With GGA-PBEsol, we obtain for tetragonal (P42/nmc) HfO2 with Y on 6.25% of the cation sites, Sc on 6.25% of the cation sites and compensating vacancies on 3.12% of the O sites (stress-free, one quasi-random Hf28Y2Sc2O62 cell) (remark: not checked against measurements; the tetragonal cell is distorted, and is tetragonal only on average) a mean electronic dielectric constant of 5.05.

With rev-vdW-DF2//r2SCAN+rVV10, we obtain for the reaction Si-H* + SiH2Cl2 → Si-SiH2Cl* + HCl (ligand exchange on a hydrogen-ended surface) on Si0.5Ge0.5(100)-(2×1):H surface (one H per dimer atom) (slab model with a 1.22 nm² lateral cell) (remark: not checked against measurements; one random arrangement of the alloy) a reactant adsorption energy (negative if bound) of -0.27 eV, a reaction energy from separated reactants to separated products of 0.57 eV, a pre-desorption reaction energy, from separated reactants to adsorbed products of 0.41 eV and a product desorption energy of 0.16 eV.

With optB86b-vdW on r2SCAN geometries, we obtain for vacancy-assisted Co migration in vanadium nitride (space group P-6m2) (on the N sublattice, in a pair with one N vacancy) (remark: not checked against measurements; an upper bound; a lower path may be missing; activation energies built on it missed their lab check) a barrier to migration parallel to the (001) plane of 3.40 eV and a highest saddle-point energy for solute jumps, relative to the most stable solute–vacancy pair of 1.54 eV.

Calculations on a substitutional Li impurity at the In site in cubic indium arsenide (space group F-43m) (charge state -2, free-carrier scattering neglected, defect concentration 1 × 10²⁰ cm⁻³) with HSE06 (partly with r2SCAN force constants) + T-matrix and Boltzmann transport (remark: the same calculation in r2SCAN missed its lab check on dopants that give free carriers; the defect's scattering is probably a little low; the change in the bonds probably reaches beyond the atoms calculated) yield a relative reduction in κ_ph (300 K) of 49 % and a defect contribution to the thermal resistivity at 300 K of 35 m K/kW.

With ωB97M-V//r2SCAN+rVV10, we obtain for atomic N on hydroxylated monoclinic HfO2(001) bearing 7.6 bridging OH per square nanometre (adsorbate loading of 0.95 per nm²) (remark: not checked against measurements; a bond of the surface opens) an adsorption energy E_ads (negative = exothermic) of -1.45 eV and a binding energy relative to ½ N2 (negative = more stable than ½ N2) of 3.56 eV.

With r²SCAN, we obtain for a Zn atom (neighbours O at 1.94, 1.98, 1.99 and 2.44 Å; H at 1.78 Å; nearest metal Ga at 2.92 Å; 1.78 Å from the defect) at an O vacancy holding two H (charge 0; as two H on metals; the missing O was bonded to 2 In and 1 Zn; nearest metals In at 2.1 Å, In at 2.5 Å, Zn at 2.5 Å, Zn at 2.6 Å and Zn at 3.7 Å) in amorphous InGaZnO4 of low density (4.75 g/cm³) (remark: not checked against measurements; a learned potential made the glass; with the core hole its sign may differ) a Zn 1s XPS binding energy shift (initial-state approximation) referenced to the mean of all Zn sites in the defect-free film of 0.60 eV and a Zn 1s BE shift (initial state only, same atom, defective minus pristine) of -0.04 eV.

Calculations on a substitutional Ge impurity at the Si site next to a substitutional B impurity at the Si site in quartz (silica) (space group P3221) (charge +1, spin 1, about C1 symmetry, nucleus: O with 1 B at 1.41 Å and 1 Si at 1.66 Å, 2.2 Å from the atom with the most spin) with HSE (remark: HSE06, which gave the structure, may spread the hole too far) yield a p-orbital spin population in the atom's PAW sphere of 0.290 electrons.

Calculations on Si_Al at the Σ7 (321)[-111] STGB in CsCl-type RuAl (solute coverage 1.0 atoms/nm²) with RPBE (remark: not checked against measurements) yield an E_seg at the most stable site vs. the same site type in bulk RuAl (negative if bound) of -0.25 eV.

With ωB97M-V/C-PCM//B3LYP-D4, we obtain for the aqueous oxidation of the Si-Ge bond of SiH-Ge at a corner of a ten-atom cage cut from silicon and capped with H, as on a (111) face, with Si elsewhere (a cluster model of SiGe) by HO2⁻ (microsolvated by 3 additional H2O, c(etchant) = 1 mol/L, oxidation in multiple steps) (remark: this method missed its lab check) a free energy of the pre-reaction complex with respect to the isolated reactants at 25 °C of 31.8 kJ mol⁻¹, a ΔG_TS1 relative to the sum of the isolated reactants (Si–O bond making, T = 25 °C) of 34.1 kJ mol⁻¹, a ΔG_IM relative to the sum of the isolated reactants (adduct intermediate, T = 25 °C) of 1.3 kJ mol⁻¹, a ΔG‡ of TS2 measured from the separated reactants at 25 °C (Ge–O formation with Si–Ge and O–O scission) of 51.9 kJ mol⁻¹ and a ΔG of the product complex vs. separated reactants (25 °C) of -385.9 kJ mol⁻¹.

Calculations on O2_ads → 2 O_ads on Ru(0001) (C2H5 precoverage = 5.9 nm⁻²) (slab area 1.02 × 10⁻¹⁴ cm² per cell) with rev-vdW-DF2 (remark: this method missed its lab check on clean surfaces' barriers; no saddle was found on the path) yield a maximum energy along the proposed path relative to the separately adsorbed products of 3.93 eV.

With ωB97M-V//ωB97X-D3(BJ), we obtain for the gas-phase dissociation GeEt2Cl2⁺ → GeEt2Cl + Cl⁺ (remark: not checked against measurements) a 0 K dissociation energy of 7.86 eV.

Calculations on O in place of one Si atom 5.3 Å below the Si-terminated ZrSi2(021) surface (axes c < a < b, O relaxes off the site) with BEEF-vdW on rescaled rev-vdW-DF2 geometries (remark: the same calculation in rev-vdW-DF2 missed its lab check on pure metals) yield an O-for-Si substitutional energy with μ(O) = E(H2O, gas) − E(H2, gas) and μ(Si) = E(solid Si) per atom of 1.96 eV.

With harmonic transition-state theory on r2SCAN+rVV10//rev-vdW-DF2, we obtain for the elementary step NH3* + F* ⟶ NH2* + HF* on F-precovered Mo(110) at 10.7 F per nm² (slab area 1.12 × 10⁻¹⁴ cm² per cell) (remark: the same calculation in rev-vdW-DF2 missed its lab check on clean surfaces' barriers; an adsorbed state may be short-lived; the layer has a lower arrangement that the search missed; the layer rearranges into a higher form than its reference, and a lower one may exist) a log10 of the reverse rate coefficient in s⁻¹ per surface site at 300 °C, for unit coverages of the reacting species of 9.6.

With GGA-PBEsol, we obtain for the Σ43 (335)[1-10] symmetric tilt grain boundary in fcc Rh (remark: not checked against measurements; a lower structure may exist; may depend on the cell's size) a work of separation per unit area of 4.20 J/m².

Calculations on the coincidence interface of B20 CoSi(001) with Ru(0001) (matched at 5:15 surface cells, rotated by 11.6°, Ru strained by 2.5% and -1.4%) with GGA-PBEsol (remark: not checked against measurements; an idealized interface; the interface was relaxed in a higher electronic state; its electronic or magnetic state is unsure) yield a work of separation between the interfacial CoSi layer and the rest of the CoSi of 3.92 J/m².

Calculations on gaseous InMe2(O2CH) with PBE0-D3(BJ) yield a distance from the central In to the ligand C atom of 2.133 angstrom, a distance from the central In to the ligand O atom of 2.262 angstrom, an IAO net atomic charge on the central indium atom of 1.12 e and a net Bader charge on the In center of 1.43 e.